Task: estimate the r²SCAN+rVV10 result for rhombohedral Bi4 Te3 (space group R-3m, No. 166).
Answer: interband ε2 (0.5 eV) 28, interband ε2 (0.75 eV) 24, interband ε2 (1 eV) 25, interband ε2 (1.25 eV) 26, interband ε2 (1.5 eV) 31 and interband ε2 (2 eV) 51

Q: What does DFT-r2SCAN give for BaPd2Ge2 (space group I4/mmm)?
A: The interband ε2 (3 eV) is 5.3 and the interband ε2 (5 eV) is 7.2.

Q: What does DFT-r2SCAN give for BaIrAgGa2 (space group P4/mmm)?
A: The interband ε2 (3 eV) is 18 and the interband ε2 (5 eV) is 7.8.

Q: What does DFT-r2SCAN give for Mg2InGa (space group P4/mmm)?
A: The interband ε2 (0.5 eV) is 19, the interband ε2 (0.75 eV) is 16, the interband ε2 (1 eV) is 27, the interband ε2 (1.25 eV) is 24, the interband ε2 (1.5 eV) is 13 and the interband ε2 (2 eV) is 29.

Q: What does DFT-r2SCAN give for rhombohedral Li2 P1 Pt1 (space group R3m, No. 160)?
A: The interband ε2 (3 eV) is 6.8 and the interband ε2 (5 eV) is 6.1.

Q: What does DFT-r2SCAN give for monoclinic Ca1 Ru2 Si4 Sr1 (space group Pm, No. 6)?
A: The interband ε2 (3 eV) is 12 and the interband ε2 (5 eV) is 7.5.

Task: estimate the DFT-r2SCAN result for tetragonal Al4 Sc5 Zn1 (space group P4/mmm, No. 123).
Answer: interband ε2 (3 eV) 14 and interband ε2 (5 eV) 5.7

Q: What does DFT-r2SCAN give for tetragonal Ni9 V1 Zn2 (space group P4/mmm, No. 123)?
A: The interband ε2 (0.5 eV) is 56, the interband ε2 (0.75 eV) is 67, the interband ε2 (1 eV) is 78, the interband ε2 (1.25 eV) is 74, the interband ε2 (1.5 eV) is 57 and the interband ε2 (2 eV) is 30.

Q: What does DFT-r2SCAN give for tetragonal Mn3 Rh4 Si1 (space group I4/mmm, No. 139)?
A: The interband ε2 (0.5 eV) is 39, the interband ε2 (0.75 eV) is 30, the interband ε2 (1 eV) is 31, the interband ε2 (1.25 eV) is 29, the interband ε2 (1.5 eV) is 27 and the interband ε2 (2 eV) is 19.

Task: estimate the DFT-r2SCAN result for trigonal Cu2 Rh3 Sb1 (space group P-3m1, No. 164).
Answer: interband ε2 (0.5 eV) 37, interband ε2 (0.75 eV) 34, interband ε2 (1 eV) 31, interband ε2 (1.25 eV) 27, interband ε2 (1.5 eV) 24 and interband ε2 (2 eV) 21

Task: estimate the DFT-r2SCAN result for tetragonal Pd9 Pt1 Zn2 (space group P4/mmm, No. 123).
Answer: interband ε2 (0.5 eV) 113, interband ε2 (0.75 eV) 86, interband ε2 (1 eV) 62, interband ε2 (1.25 eV) 38, interband ε2 (1.5 eV) 27 and interband ε2 (2 eV) 17

Task: estimate the DFT-r2SCAN result for hexagonal Ca3 In3 Pd1 Sn2 (space group P-62m, No. 189).
Answer: interband ε2 (0.5 eV) 24, interband ε2 (0.75 eV) 19, interband ε2 (1 eV) 29, interband ε2 (1.25 eV) 36, interband ε2 (1.5 eV) 27 and interband ε2 (2 eV) 25

Task: estimate the DFT-r2SCAN result for tetragonal Ca1 Ge2 Zn2 (space group I4/mmm, No. 139).
Answer: interband ε2 (0.5 eV) 9.6, interband ε2 (0.75 eV) 7.6, interband ε2 (1 eV) 9.6, interband ε2 (1.25 eV) 14, interband ε2 (1.5 eV) 14 and interband ε2 (2 eV) 27

Task: estimate the DFT-r2SCAN result for tetragonal Mo1 Ta6 (space group I4/mmm, No. 139).
Answer: interband ε2 (0.5 eV) 58, interband ε2 (0.75 eV) 26, interband ε2 (1 eV) 12, interband ε2 (1.25 eV) 9.1, interband ε2 (1.5 eV) 9.7 and interband ε2 (2 eV) 12

Q: What does DFT-r2SCAN give for Hf3Ti2As3 (space group P63/mcm)?
A: The interband ε2 (3 eV) is 11 and the interband ε2 (5 eV) is 9.8.

Q: What does DFT-r2SCAN give for orthorhombic Ba1 In3 Pd1 (space group Cmcm, No. 63)?
A: The interband ε2 (3 eV) is 10 and the interband ε2 (5 eV) is 4.5.

Q: What does DFT-r2SCAN give for orthorhombic Ta1 Zr3 (space group Cmcm, No. 63)?
A: The interband ε2 (3 eV) is 17 and the interband ε2 (5 eV) is 11.

Q: What does DFT-r2SCAN give for orthorhombic N4 Ni1 Zr6 (space group Cmcm, No. 63)?
A: The interband ε2 (0.5 eV) is 80, the interband ε2 (0.75 eV) is 46, the interband ε2 (1 eV) is 38, the interband ε2 (1.25 eV) is 30, the interband ε2 (1.5 eV) is 25 and the interband ε2 (2 eV) is 17.

Q: What does DFT-r2SCAN give for cubic Co1 Mn1 Rh1 Zn1 (space group F-43m, No. 216)?
A: The interband ε2 (3 eV) is 18 and the interband ε2 (5 eV) is 7.0.

Q: What does DFT-r2SCAN give for Y3Mg4Ag (space group P4/mmm)?
A: The interband ε2 (3 eV) is 9.1 and the interband ε2 (5 eV) is 4.1.

Q: What does DFT-r2SCAN give for orthorhombic Si2 Y1 Zn4 (space group Cmmm, No. 65)?
A: The interband ε2 (0.5 eV) is 63, the interband ε2 (0.75 eV) is 54, the interband ε2 (1 eV) is 49, the interband ε2 (1.25 eV) is 44, the interband ε2 (1.5 eV) is 34 and the interband ε2 (2 eV) is 27.

Task: estimate the DFT-r2SCAN result for hexagonal Pd3 Rh2 Ti3 (space group P-62m, No. 189).
Answer: interband ε2 (3 eV) 24 and interband ε2 (5 eV) 10

Q: What does DFT-r2SCAN give for BaAu (space group Pnma)?
A: The interband ε2 (0.5 eV) is 48, the interband ε2 (0.75 eV) is 36, the interband ε2 (1 eV) is 29, the interband ε2 (1.25 eV) is 20, the interband ε2 (1.5 eV) is 12 and the interband ε2 (2 eV) is 7.2.

Q: What does DFT-r2SCAN give for rhombohedral Ag4 P10 Sn1 (space group R3m, No. 160)?
A: The interband ε2 (0.5 eV) is 0.05, the interband ε2 (0.75 eV) is 0.07, the interband ε2 (1 eV) is 0.22, the interband ε2 (1.25 eV) is 2.4, the interband ε2 (1.5 eV) is 5.3 and the interband ε2 (2 eV) is 6.2.

Task: estimate the DFT-r2SCAN result for orthorhombic Ga1 Pt4 Y1 (space group Cmcm, No. 63).
Answer: interband ε2 (3 eV) 15 and interband ε2 (5 eV) 6.7

Q: What does DFT-r2SCAN give for tetragonal Bi1 Pd6 Pt1 (space group P4/mmm, No. 123)?
A: The interband ε2 (0.5 eV) is 138, the interband ε2 (0.75 eV) is 84, the interband ε2 (1 eV) is 47, the interband ε2 (1.25 eV) is 34, the interband ε2 (1.5 eV) is 29 and the interband ε2 (2 eV) is 21.

Task: estimate the DFT-r2SCAN result for tetragonal As2 La1 Pd7 (space group I4/mmm, No. 139).
Answer: interband ε2 (3 eV) 13 and interband ε2 (5 eV) 8.7

Task: estimate the DFT-r2SCAN result for tetragonal Au1 Co2 Ti2 (space group P4/mbm, No. 127).
Answer: interband ε2 (3 eV) 24 and interband ε2 (5 eV) 7.5

Task: estimate the DFT-r2SCAN result for cubic O1 Sc1 Y3 (space group Pm-3m, No. 221).
Answer: interband ε2 (3 eV) 8.1 and interband ε2 (5 eV) 3.6

Q: What does DFT-r2SCAN give for Mg3Ag12Zn (space group P4/mmm)?
A: The interband ε2 (0.5 eV) is 27, the interband ε2 (0.75 eV) is 7.7, the interband ε2 (1 eV) is 3.4, the interband ε2 (1.25 eV) is 2.0, the interband ε2 (1.5 eV) is 1.3 and the interband ε2 (2 eV) is 0.76.

Task: estimate the r²SCAN+U result for tetragonal Fe2 O9 Sr3 Ti1 (space group P4/mmm, No. 123).
Answer: interband ε2 (0.5 eV) 5.7, interband ε2 (0.75 eV) 6.2, interband ε2 (1 eV) 7.9, interband ε2 (1.25 eV) 7.6, interband ε2 (1.5 eV) 4.1 and interband ε2 (2 eV) 2.8

Q: What does DFT-r2SCAN give for tetragonal Au1 Ni4 Zn5 (space group P4/mmm, No. 123)?
A: The interband ε2 (3 eV) is 9.0 and the interband ε2 (5 eV) is 7.7.